DFT results

r2SCAN+rVV10 run on clean TiN(100) surface, MoCl5 adsorbed on a full inhibitor layer of benzoic acid (bound by PhCOOH → C7H5O2* + ½ H2; 5.6 per nm²), 1.78 nm² cell (remark: not checked against measurements; the adsorbed precursor is ionized, so this holds only at about one per cell) finished: molecular adsorption energy (negative if bound) = -2.13 eV